The band of the C-H stretch of CH2 bonded to two C (mixed with the symmetric C-H stretch of CH2 bonded to two C; one mode per cell) at the reacting site after the step O-H* + Ir(MeCp)(chd) → O-Ir(chd)* + MeCpH (chd = 1,3-cyclohexadiene) on α-cristobalite SiO2(101) with 4.9 single silanols per nm² (1.6 nm² cell) was studied in DFT (PBEsol) (remark: such values missed their lab check in r2SCAN+rVV10; the product may have lower forms), where its harmonic frequency equals 2944 cm⁻¹.

Within DFT (PBEsol), the band of the O-H stretch of OH bonded to two Hf (2 modes per cell) at the reacting site before the step O-H* + RuCp2 → O-Ru(C5H5)* + CpH on hydroxylated (-111) face of monoclinic-phase HfO2 with singly coordinated OH at 2.3 nm⁻² and bridging OH at 2.3 nm⁻² (supercell cross-section 1.3 nm²) (remark: such values missed their lab check in r2SCAN+rVV10) is found to have an intensity-weighted average harmonic wavenumber of 3636 cm⁻¹.